{"formula": "MoAl2", "sg": "P6/mmm", "xc": "PET-OMat-S (machine-learned potential)", "enthalpy of formation [eV atom⁻¹]": -0.15}
{"formula": "MgCd2S3", "sg": "P3m1", "xc": "LDA", "enthalpy of formation [eV atom⁻¹]": -0.97}